With PBE, we obtain for Cs2RbF3 (I4/mmm, no. 139) an ε(0) of 10.7.
With r2SCAN, we obtain for ordered Ga0.125Al0.875P (Pm, no. 6) (+1% [010] uniaxial strain) an ε(0) of 9.8.